First-principles data

## FeSi-type PtAl
DFT-PBEsol results
lattice constant a: 4.868 Å
density: 12.78 g/cm³
mean distance to the nearest neighbour: 2.596 Å
experimental value: a = 4.85 Å (cubic), density 12.8 g/cm³ (X-ray)